{"formula": "ordered Hg0.5Cd0.5In2Se4", "sg": "F-43m, no. 216", "case": "temperature: 300, doping: 20", "xc": "scattering in proportion to the density of states in r2SCAN with spin-orbit coupling", "thermopower at p = 10²⁰ cm⁻³ and T = 300 K with a scattering rate proportional to the density of states [μV/K]": 246}